We ran PBEsol on Zn4SnSiO8 in I-4 and found that its enthalpy of formation is -1.73 eV/atom.
We ran PBE0@PBE on ordered Cd0.5Mg0.5Te in P3m1 and found that its calculated band-gap energy is 2.64 eV.